DFT results

| formula | space group | method | result |
|---|---|---|---|
| Ac₃TaO₇ | Cmcm | hybrid DFT (HSE06) | calculated band-gap energy 5.04 eV |
| Ga₃AlO₆ | P-1 | DFT (r2SCAN) | incompressibility 188 GPa |